First-principles data

Y4SbAs2P (space group P2/m) by r²SCAN+rVV10 => permittivity at 633 nm (ε1) 7.7, permittivity at 633 nm (ε2) 10
SrIrGa (space group P4/nmm) by r²SCAN => permittivity at 633 nm (ε1) -2.2, permittivity at 633 nm (ε2) 17